DFT results

- 6H-Ba3CoSb2O9: r²SCAN+U hole effective mass in the ab plane 5.4 m₀
- In2WO4 [P-3m1]: r²SCAN+U hole effective mass in the ab plane 1.1 m₀, hole mass parallel to the c-axis 0.78 m₀
- TlNdBr4 [C2/c]: r²SCAN+rVV10 hole effective mass along the b axis 0.87 m₀, m*h (9° off [101]) 1.3 m₀, effective mass of holes in the [10−1] direction 5.0 m₀
- Fr2Be3S4 [Ibam]: r2SCAN hole effective mass along the b axis 2.1 m₀, effective mass of holes in the a direction 2.4 m₀, hole mass parallel to the c-axis 3.8 m₀
- Ag2CdMnBr6 [R3]: r²SCAN+U+rVV10 hole effective mass in the ab plane 2.7 m₀, hole mass parallel to the c-axis 2.8 m₀
- CsCuCl3 [C2/m]: r²SCAN+rVV10 hole effective mass along the b axis 4.8 m₀, hole effective mass at 5° from the c axis 9.9 m₀, hole effective mass at 5 degrees from the direction perpendicular to the bc plane 32 m₀
- La3SnO6 [R-3]: r2SCAN hole effective mass in the ab plane 11 m₀, hole mass parallel to the c-axis 10 m₀
- La3GaTe6 [Cmc21]: r²SCAN+rVV10 effective mass of holes in the a direction 0.26 m₀, hole mass parallel to the c-axis 0.94 m₀, hole effective mass along the b axis 4.3 m₀